Calculations on a Pb substitutional on Re in tetragonal ReTi2B2 [P4/mbm, #127] (1/6 substitution) with GGA-PBE yield a density of electronic states g(E) within roughly 0.4 eV on either side of the Fermi level of 0.304 states/eV per atom.
With r2SCAN+rVV10, we obtain for hexagonal MoTaS4 [P-6m2, #187] a density of electronic states g(E) within roughly 0.4 eV on either side of the Fermi level of 0.319 states/eV per atom.
With r²SCAN, we obtain for an Ag substitutional on Li (next to 2 Fe, 4 Li and 4 N) in monoclinic lithium iron nitride (Li3FeN2) [C2/c, #15] (1/12 substitution) a density of electronic states g(E) within roughly 0.4 eV on either side of the Fermi level of 0.332 states/eV per atom, a near-EF spin polarization of 50.97 %, a M_tot per cell of 10.59 μB and a maximum local spin moment of 2.422 μB.
With DFT-LDA, we obtain for a neutral C vacancy in orthorhombic Zr4CN3 [Pmmm, #47] (32 atoms/cell) a density of electronic states g(E) within roughly 0.4 eV on either side of the Fermi level of 0.330 states/eV per atom.